{"compound": "cubic HfN", "space_group": "Fm-3m", "system": "nickel on the hafnium site, chemical-potential range limited by precipitation of the pure elements or by vacancies forming spontaneously, without other compounds as competing phases", "method": "optB86b-vdW on r2SCAN geometries", "remark": "not checked against measurements", "Ni impurity formation energy in the Hf-rich limit, referenced to bulk Ni [eV]": 2.85, "Ni impurity formation energy in the N-rich limit, referenced to bulk Ni [eV]": 1.19}
{"compound": "added Na atom in a-SiBCN (8% H)", "system": "charge q = +1, EF − E_VBM = Eg/2, mean of the per-cell minimum-energy sites", "method": "r2SCAN", "remark": "not checked against measurements; the glass is a bond-switching model; the guest binds to a flaw of the glass in some cells; the glass settled further in some cells", "E_sol (ref. bulk Na) [eV]": -1.27, "formation energy with μ_Na set to the energy of an isolated Na atom [eV]": -2.35}
{"compound": "cubic CoSi2", "space_group": "Fm-3m", "system": "molybdenum on the cobalt site", "method": "r2SCAN", "remark": "not checked against measurements", "defect formation energy of dissolved Mo, chemical potentials fixed by bulk Mo and bulk Co [eV]": 2.62}
{"compound": "additional copper atom in the amorphous AlN matrix", "system": "charge q = -1, EF − E_VBM = Eg/2, mean of the per-cell minimum-energy sites", "method": "r2SCAN+rVV10 on r2SCAN geometries", "remark": "not checked against measurements; a learned potential made the glass", "E_sol (ref. bulk Cu) [eV]": 2.16, "formation energy with μ_Cu set to the energy of an isolated Cu atom [eV]": -1.97}
{"compound": "an extra Sn atom in amorphous Al2O3", "system": "charge +1, Fermi level at mid-gap, mean over cells' lowest sites", "method": "PBEsol on r2SCAN geometries", "remark": "not checked against measurements; a learned potential made the glass", "E_sol (ref. bulk Sn) [eV]": 2.17, "formation energy with μ_Sn set to the energy of an isolated Sn atom [eV]": -1.39}
{"compound": "additional aluminum atom in the amorphous Nb2O5 matrix", "system": "charge q = +3, EF − E_VBM = Eg/2, mean of the per-cell minimum-energy sites", "method": "r2SCAN", "remark": "not checked against measurements; a learned potential made the glass", "E_sol (ref. bulk Al) [eV]": -6.72, "formation energy with μ_Al set to the energy of an isolated Al atom [eV]": -10.30}
{"compound": "extra Cu atom in amorphous SiOₓ with x = 1.75", "system": "total cell charge 0, mean over cells of the lowest-energy site", "method": "PBEsol on r2SCAN geometries", "remark": "not checked against measurements; the glass is a bond-switching model", "E_sol (ref. bulk Cu) [eV]": 3.23, "formation energy with μ_Cu set to the energy of an isolated Cu atom [eV]": -0.84}
{"compound": "tetragonal IrO2", "space_group": "P4_2/mnm", "system": "V_Ir–F complex, F next to 2 Ir and 1 O, host O displaced off the lattice sites, including the vacancy's formation, F taken from HF with release of H2, removed Ir referred to the pure element", "method": "r2SCAN+rVV10 on rescaled r2SCAN geometries", "remark": "not checked against measurements", "heat of solution without zero-point correction [eV]": 7.21, "heat of solution with the ZPE correction calculated in r2SCAN [eV]": 7.16}
{"compound": "an extra Y atom in hydrogenated amorphous silicon nitride (SiN:H) with 20% H", "system": "charge 0, mean over cells' lowest sites", "method": "PBEsol on r2SCAN geometries", "remark": "not checked against measurements; the glass is a bond-switching model; the guest binds to a flaw of the glass in some cells", "E_sol (ref. bulk Y) [eV]": -0.90, "formation energy with μ_Y set to the energy of an isolated Y atom [eV]": -5.51}
{"compound": "Ta2AlC", "space_group": "P63/mmc", "system": "Co on Al's site", "method": "optB86b-vdW on r2SCAN geometries", "remark": "not checked against measurements", "defect formation energy of dissolved Co, chemical potentials fixed by bulk Co and bulk Al [eV]": 1.26}
{"compound": "tetragonal Ti2N", "space_group": "P4_2/mnm", "system": "germanium on the titanium site", "method": "PBEsol on r2SCAN geometries", "remark": "not checked against measurements", "defect formation energy of dissolved Ge, chemical potentials fixed by bulk Ge and bulk Ti [eV]": 3.52}
{"compound": "amorphous-phase HfO2", "system": "one H2O molecule, min.-energy site, 1 cell, d(center–nearest atom) = 2.45 Å in pristine glass, min. contact d(H···O) = 1.56 Å", "method": "r2SCAN+rVV10", "remark": "not checked against measurements; a learned potential made the glass; for the intact gas, which may also react with the glass", "solution energy (relative to the free gas, negative if bound) [eV]": -1.33, "change in zero-point energy on dissolution [eV]": 0.13}
{"compound": "amorphous-phase InGaZnO4", "system": "one He atom, min.-energy site, 1 cell, d(center–nearest atom) = 1.35 Å in pristine glass, min. contact d(He···O) = 2.55 Å", "method": "r2SCAN on r2SCAN+rVV10 geometries", "remark": "not checked against measurements; a learned potential made the glass; bonds of the glass change", "solution energy (relative to the free gas, negative if bound) [eV]": 0.32}
{"compound": "cubic TiN", "space_group": "Fm-3m", "system": "fluorine at an interstitial site, lowest-energy site, F coordinated by 4 Ti and 4 N, relative to gas-phase F2", "method": "r2SCAN", "remark": "not checked against measurements", "heat of solution without zero-point correction [eV]": 2.33, "solution energy E_sol including zero-point energy [eV]": 2.40}
{"compound": "Si44N62H26 supercell representing amorphous SiN:H with 20 at% H", "system": "one Kr atom, min.-energy site, 1 cell, d(center–nearest atom) = 3.13 Å in pristine glass, min. contact d(Kr···H) = 3.13 Å", "method": "r2SCAN+rVV10", "remark": "not checked against measurements; the glass is a bond-switching model", "solution energy (relative to the free gas, negative if bound) [eV]": -0.39, "change in zero-point energy on dissolution [eV]": 0.01}
{"compound": "a-SiOC with 9% C and no H, with a single Ru interstitial", "system": "total cell charge 0, mean over cells of the lowest-energy site", "method": "HSE06 on r2SCAN geometries", "remark": "not checked against measurements; the glass is a bond-switching model", "formation energy with μ_Ru set to the energy of an isolated Ru atom [eV]": -2.30}
{"compound": "hydrogenated amorphous silicon carbon nitride (SiCN:H) with 39 at.% H (model composition Si36N22C28H54)", "system": "one H2 molecule, min.-energy site, 1 cell, d(center–nearest atom) = 2.2 Å in pristine glass, min. contact d(H···H) = 2.17 Å", "method": "r2SCAN on r2SCAN+rVV10 geometries", "remark": "not checked against measurements; the glass is a bond-switching model", "solution energy (relative to the free gas, negative if bound) [eV]": -0.04}
{"compound": "orthorhombic Mo2C", "space_group": "Pbcn", "system": "nickel on the molybdenum site, chemical-potential range limited by precipitation of the pure elements or by vacancies forming spontaneously, without other compounds as competing phases", "method": "optB86b-vdW on r2SCAN geometries", "remark": "not checked against measurements", "Ni impurity formation energy in the Mo-rich limit, referenced to bulk Ni [eV]": 1.13, "Ni impurity formation energy in the C-rich limit, referenced to bulk Ni [eV]": 0.85}
{"compound": "borosilicate glass with 4 B per 15 Si and one extra Al atom", "system": "charge q = +1, EF − E_VBM = Eg/2, mean of the per-cell minimum-energy sites", "method": "PBEsol on r2SCAN geometries", "remark": "not checked against measurements; the glass is a bond-switching model", "E_sol (ref. bulk Al) [eV]": 1.37, "formation energy with μ_Al set to the energy of an isolated Al atom [eV]": -2.44}
{"compound": "cubic RhAl", "space_group": "Pm-3m", "system": "V_Al–F complex, F with 8 Rh and 6 Al neighbors, incl. vacancy formation, μ_F from HF with H2 released, μ_Al from pure Al", "method": "r2SCAN", "remark": "not checked against measurements", "heat of solution without zero-point correction [eV]": 4.23, "solution energy E_sol including zero-point energy [eV]": 4.14}
{"compound": "cubic VC", "space_group": "Fm-3m", "system": "V_C–H complex, C vacancy creation plus H insertion beside 6 V, chemical potentials set by H2 gas and pure carbon", "method": "PBEsol on rescaled r2SCAN geometries", "remark": "not checked against measurements; run without spin, though r2SCAN would give the crystal moments", "heat of solution without zero-point correction [eV]": -0.85, "heat of solution with the ZPE correction calculated in r2SCAN [eV]": -0.85}
{"compound": "orthorhombic NiSi", "space_group": "Pnma", "system": "ruthenium on the silicon site", "method": "optB86b-vdW on r2SCAN geometries", "remark": "not checked against measurements", "defect formation energy of dissolved Ru, chemical potentials fixed by bulk Ru and bulk Si [eV]": 2.46}
{"compound": "extra lanthanum atom in amorphous SiO2 with an OH content of one group per six Si atoms", "system": "charge q = +2, EF − E_VBM = Eg/2, mean of the per-cell minimum-energy sites", "method": "DD-PBE0 on r2SCAN geometries", "remark": "not checked against measurements; the glass is a bond-switching model; charge or spin leaves the guest in some cells", "formation energy with μ_La set to the energy of an isolated La atom [eV]": -6.37}
{"compound": "TiSi", "space_group": "Pnma", "system": "O trapped at a vacancy of Ti, O next to 1 Si and 2 Ti, including the vacancy's formation, O taken from O2 gas, removed Ti referred to the pure element", "method": "r2SCAN", "remark": "not checked against measurements", "heat of solution without zero-point correction [eV]": 1.10, "solution energy E_sol including zero-point energy [eV]": 1.12}